| compound | system | method | magnetic moment within the OH's atomic spheres (at 6.39 fs) [μB] | magnetic moment within the OH's atomic spheres (at 14.08 fs) [μB] | magnetic moment within the OH's atomic spheres (at 23.03 fs) [μB] | magnetic moment within the OH's atomic spheres (at 36.53 fs) [μB] | magnetic moment within the OH's atomic spheres (at 51.53 fs) [μB] |
|---|---|---|---|---|---|---|---|
| hydroxylated α-Al2O3(0001), with 5.1 terminal OH and 5.1 bridging OH per nm² | recoil ejection of OH from the surface, kick along the outward normal to the group OH as a whole, which has 1 O-Al bond to the surface and whose O lies 0.61 Å below the highest atom, 1.37 nm² cell at 0 K, one trajectory after a recoil of 6.835 eV | r2SCAN molecular dynamics | 0.00 | 0.00 | 0.00 | 0.54 | 0.61 |